Simulation summary

| crystal | symmetry | case | functional | remark | result |
|---|---|---|---|---|---|
| amorphous In2O3 | - | reaction In-O + H2 → In-H + H-O of one molecule with one In-O bond, mean over 3 typical bonds | r2SCAN on r2SCAN+rVV10 geometries | barely checked against measurements; a learned potential made the glass; probably about 0.2 eV too low, to judge by coupled cluster on molecules; the search is unsure in glasses with a metal; reducing the cations instead may be far more favourable | energy of the transition state with respect to the separated reactants (free molecule and glass) 1.88 eV |
| α-cristobalite SiO2(101) with 4.9 single silanols per nm² | - | reaction O-Sb(NMe2)2* + H2S → O-Sb(NMe2)(SH)* + HNMe2 (co-reactant's ligand exchange; following O-H* + Sb(NMe2)3 → O-Sb(NMe2)2* + HNMe2; the grafted Sb is bonded to one O of the surface), 1.63 nm² cell | transition-state theory on ωB97M-V//r2SCAN+rVV10 | r2SCAN+rVV10 missed its lab check on barriers | log10 of the rate constant in s⁻¹ from the adsorbed state at 300 °C 8.3; log10 of the rate constant in s⁻¹ from the adsorbed state at 400 °C 8.8 |
| gallium antimonide | F-43m | primary knock-on antimony atom, PKA coordinated by 4 Ga, 144-atom supercell, 0 K, recoil direction [1 0.08 0.09], 55° from the direction to a bonded neighbor, impact parameter 1.6 Å with the Ga atom 4.8 Å ahead, single trajectory, PKA energy 13.1 eV | r2SCAN molecular dynamics | - | time to peak potential energy 206.1 fs; PKA displacement at the potential energy maximum 3.74 Å; shortest Ga-Ga interatomic distance in the supercell during the trajectory 2.19 Å; d_min(Ga–Sb) reached in the cell 2.28 Å; shortest Sb-Sb interatomic distance in the supercell during the trajectory 2.54 Å |
| beta-Ga2O3 | C2/m | Ti on Ga's site next to a vacancy of O, on the Ga site with 6 O neighbours at a mean 2.00 Å and the O site with 4 Ga neighbours at a mean 2.01 Å, net spin 0 μB at charge +3 and 1 μB at charge +2 | HISS | one charge is never the lowest (negative U); the pair isn't bound at some charges; this method missed its lab check | charge-state transition level (+3/+2) referenced to the VBM 3.10 eV; charge-state transition level (+3/+2) under the CBM 2.29 eV |
| In5 cluster adsorbed on clean TiC(100) | - | best structure from the search, no reaction with the substrate | RPBE | the same calculation in r2SCAN+rVV10 missed its lab check; a larger cell may hold a lower, longer shape | energy released per atom when isolated adatoms aggregate into the cluster (positive if exothermic) 0.28 eV; ΔE for detaching one adatom to infinite separation on the surface 0.51 eV; per-atom atomization energy of the supported cluster, to free atoms and the bare surface 1.91 eV; ΔE of fission into supported clusters of size 3 and 2 1.00 eV |
| HfS2 in space group P-3m1 doped to 6.2×10²⁰ cm⁻³ with N on the S sublattice (2.08% of sites) | - | layered crystal in bulk form, neutral dopant superlattice, r2SCAN+rVV10 cell parameters of the undoped host, SOC excluded | LAK on r2SCAN+rVV10 geometries | the same calculation in HSE06 missed its lab check | rigid-band m*_opt of the dopant-free host at matched hole concentration 0.850 m_0; unscreened plasma frequency ħω_p (rigid-band model of the undoped host, same hole density) 1.00 eV |
| amorphous InGaO_x (In/Ga = 1/5) | - | Ga atom (bonded to 4 O; 3.48 Å from the defect) at an O vacancy (charge +2; the missing O was bonded to 3 Ga; nearest metals Ga at 1.8 Å, Ga at 2.0 Å, Ga at 2.3 Å, Ga at 2.5 Å and Ga at 3.2 Å) | HSE06 on r2SCAN geometries | such values missed their lab check; a learned potential made the glass; includes a lasting rearrangement of the glass | NQCC C_Q for Ga-71 22.3 MHz |
| unsupported 8-cation-layer Hf0.5Zr0.5O2 (110) slab cleaved from the monoclinic P21/c phase | - | alternate-plane Hf/Zr ordering, N-for-O substitution at 1 × (2 for 3) per 38 Å² of each face | r2SCAN+rVV10 | not checked against measurements; the k-mesh can miss a band edge | electron affinity from the bulk band edge for the surface with the higher vacuum level 1.81 eV; bulk-based EA of the surface with the lower E_vac 1.49 eV |
| a shorted capacitor of polar (Pca21) Hf0.5Zr0.5O2 (111) between Ru(0001) electrodes | - | 6 cation planes thick, ordered alloy, hcp Ru strained to fit the film, abrupt single-domain model, polarization counted from cubic fluorite, with Mo in place of all the outermost cations and 1 O added for each outermost cation at its top interface, at the bottom electrode | PBEsol with a finer k-mesh on r2SCAN+rVV10 geometries | the same calculation in r2SCAN+rVV10 missed its lab check; rough, as the potential in the film isn't linear; includes any change in the interface's bonding | electron barrier with polarization pointing away from the electrode minus that with it pointing toward the electrode -0.10 eV |
| monoclinic HfO2 | P21/c | Os on Hf's site, charge -3, spin 1/2, about C1 symmetry, nucleus: Hf with 7 O at 2.06 to 2.32 Å and 1 Os at 2.62 Å, 2.62 Å from the atom with the most spin | HSE06 | this charge is never the stable one | spin density integrated over the atom's Voronoi cell -0.030 electrons; p-projected spin magnetization within the atom's PAW sphere -0.001 electrons; d-projected spin magnetization within the atom's PAW sphere -0.026 electrons |
| single Pd atom adsorbed on monolayer 1T-SnS2 | - | - | HSE06+D3(BJ)//r2SCAN+rVV10 | the same calculation in r2SCAN+rVV10 missed its lab check on metal adatoms | adatom adsorption energy, E_ads = E(slab+atom) − E(slab) − E(atom) -3.112 eV |
| rhodium aluminide | Pm-3m | Al diffusion via vacancies, self-diffusion, X-rich limits taken at the pure elements or where vacancies form spontaneously, without other compounds of the system | r2SCAN | this method missed its lab check; diffusion in real samples may be far faster | diffusion activation energy at the equilibrium vacancy concentration under Rh-rich conditions 2.19 eV; diffusion activation energy at the equilibrium vacancy concentration under Al-rich conditions 3.97 eV |
| zirconium nitride | Fm-3m | Bi_N defect | PBEsol on r2SCAN geometries | not checked against measurements | Bi impurity formation energy, referenced to bulk Bi and N2 11.31 eV |
| corundum (alumina) | - | La_Al-V_O complex, charge -1, spin 1/2, about C1 symmetry, nucleus: Al with 5 O at 1.82 to 2.06 Å, 2.76 Å from the atom with the most spin | PBEsol on HSE06 geometries | the isotropic part lacks core polarization | ²⁷Al isotropic hyperfine coupling constant 636 MHz; ²⁷Al anisotropic hyperfine constant b (A∥ = a + 2b) 25.4 MHz |
| thermal ALD of Cu on Cu(111) using Cu(hfac)(cod) followed by HCHO | - | doses: 10 Pa for 2 s then 100 Pa for 10 s, with 5 s purges, cod: 1,5-cyclooctadiene, hfac: hexafluoroacetylacetonate | a mean-field microkinetic model on r2SCAN+rVV10//rev-vdW-DF2 (worse than guessing on published processes) | this model missed its lab check; the precursor already loosens a ligand as it lands; the model has no sink for the precursor's carbon, so any that stays limits growth; self-limited growth, with solid C favoured; growth that counts as self-limited may still rise with the dose | net Cu growth per cycle at 400 °C 0.51 atoms/nm² |
| Si(111) slab with Br surface coverage of 1.3 atoms per square nanometre, built from the bare (2×2) surface with adatoms and rest atoms | - | in-plane supercell area: 1.53 nm2 | HSE06//r2SCAN+rVV10 | r2SCAN+rVV10 missed its lab check on level shifts | change in vacuum level on surface modification, aligned to the potential in the slab interior 0.19 eV |
| pristine Mo(110) slab | - | band of the antisymmetric W-F stretch of F bonded to Mo and W (2 modes per cell) at the reacting site before the step WF5* → WF4* + F* (earlier: WF6 dissociates at its bond to F), slab model with a cell area of 1.1 nm² | PBEsol | - | average interatomic distance in the bonds that stretch 1.980 Å |
| hafnium diboride | P6/mmm | Ag in solid solution, element-rich limits at μi = μi(pure element) or where a vacancy formation energy reaches zero, other compounds neglected | RPBE on r2SCAN geometries | not checked against measurements; may not be converged with the cell's size; this route is in doubt | Hf-rich equilibrium activation enthalpy of interstitial diffusion, with its most stable site as the zero of energy 9.95 eV; B-rich equilibrium activation enthalpy of interstitial diffusion, with its most stable site as the zero of energy 11.57 eV |
| the aqueous equilibrium [Ce(C2H3O2)2(H2O)6]⁺ + C2H3O2⁻ ⇌ [Ce(C2H3O2)3(H2O)4] + 2 H2O | - | ligand, in any protonation state: acetate | PBE0-D3(BJ)/SMD//B3LYP-D4 with no outer waters | the same calculation in ωB97M-V/SMD missed its lab check; the method's mean absolute error on like measurements is 10.0 log units | decadic logarithm of the complexation constant at 25 °C 5.0 |
| Ir(111) + 1/4 ML O (fcc hollows, 2×2) | - | band of the bend of CH bonded to two C and Ir (mixed with the C-C stretch of CH bonded to two C and Ir; the 3rd highest in wavenumber of 6 such; 2 modes per cell) at the reacting site after the step RuCp2 → Ru(C5H5)* + C5H5*, slab model with a cell area of 1.0 nm² | PBEsol | such values missed their lab check in r2SCAN+rVV10; the product may have lower forms | intensity-weighted band centre (harmonic) 1222 cm⁻¹ |
| gas-phase dissociative ionization e⁻ + GeMe2(CF3) → GeMe(CF3) + CH3⁺ + 2 e⁻ | - | - | CCSD(T)//ωB97X-D3(BJ) | not checked against measurements | thermochemical threshold at 0 K 11.86 eV |
| Cu3Al | Pmmn | C_i-V_Cu complex, vacant Cu 4e position, a axis shorter than b | LAK + defect scattering theory | not checked against measurements | orientationally averaged specific residual resistivity (dilute limit) 13.0 μΩ cm per at.% |
| α-germanium selenide | Pnma | Pt_Ge defect | DD-RSH-CAM | - | nearest-neighbor Pt-Se distance (charge state 0) 2.45 Å; displacement of Pt from the lattice site in charge state 0 1.50 Å; nearest-neighbor Pt-Se distance (charge state -2) 2.46 Å; displacement of Pt from the lattice site in charge state -2 1.13 Å |
| gaseous C5Me5H | - | name: pentamethylcyclopentadiene | binary-encounter-Bethe (BEB) theory on G0W0 levels//ωB97X-D3(BJ) | this method missed its lab check | peak value of the total electron ionisation cross-section Q_ion 27.5 Å² |
| amorphous InGaO_x (In/Ga = 1/1) | - | Ga atom (bonded to 4 O; 3.90 Å from the defect) at an O vacancy holding one H (charge +1; as H on metal; the missing O was bonded to 1 In and 2 Ga; nearest metals Ga at 1.6 Å, In at 2.1 Å, Ga at 2.1 Å, In at 3.5 Å and Ga at 3.7 Å) | r2SCAN | such values missed their lab check; a learned potential made the glass | NQCC C_Q for Ga-71 -12.4 MHz; quadrupolar asymmetry parameter ηQ 0.43 |
| 5-layer stack of H-MoTe2 in AbA CaC AbA BcB CaC stacking | - | stacking written from the bottom layer up, anion sites capitalized | LDA | not checked against measurements | calculated energy gap 0.71 eV |
| an extra Ru atom in amorphous SnO2 | - | charge +4, mean over cells | r2SCAN | a learned potential made the glass; charge or spin leaves the guest in some cells | Bader charge of ruthenium (Ru) at the beginning of the diffusion hop 2.09 e; M_tot at the migration IS 2 μB; nearest-neighbor distance of Ru in the initial state of migration 1.77 Å; strain energy of the glass in the initial state of migration 8.84 eV |
| gaseous SiH3(NiPr2) | - | name: (diisopropylamino)silane (DIPAS) | binary-encounter-Bethe (BEB) theory on G0W0 levels//ωB97X-D3(BJ) | not checked against measurements | total ionisation cross section σ_ion for 10 eV electrons 0.264 Å²; total ionisation cross section σ_ion for 12 eV electrons 0.656 Å²; total ionisation cross section σ_ion for 15 eV electrons 3.05 Å²; total ionisation cross section σ_ion for 20 eV electrons 8.71 Å²; total ionisation cross section σ_ion for 30 eV electrons 16.9 Å²; total ionisation cross section σ_ion for 50 eV electrons 23.2 Å² |
| monoclinic (P21/c) Hf0.5Zr0.5O2 with La on 6.25% of the cation sites and W on 3.12% of the cation sites | - | stress-free, one quasi-random Zr15Hf14La2WO64 cell | LDA | - | average clamped static dielectric constant 19.9; lowest principal clamped static permittivity ε^S 16.0; intermediate principal value of the clamped static dielectric tensor 20.8; maximum principal static dielectric constant, strain-clamped 22.9 |
| alpha-arsenic telluride | - | K_i defect | DD-RSH-CAM | this charge state isn't settled | nearest-neighbor K-As distance (charge state +1) 2.93 Å |
| oxygen vacancy in amorphous In–Zn–O (In:Zn = 5:1) | - | average over 4 sites with 3 In + 1 Zn around the O site, EF at the CBM, relative to ½O2 | HSE06 | a learned potential made the glass; not checked against measurements | formation energy at charge +2 1.53 eV |
| amorphous GaZnO_x (Ga/Zn = 1/5) | - | Zn atom (bonded to 5 O; 3.56 Å from the defect) at interstitial H (charge -1; as H on metal; nearest metals Zn at 1.7 Å, Zn at 1.7 Å, Zn at 2.2 Å, Zn at 2.8 Å and Zn at 3.4 Å) | LAK on r2SCAN geometries | such values missed their lab check; a learned potential made the glass; usually not the lowest form at this charge | C_Q(⁶⁷Zn) -26.6 MHz |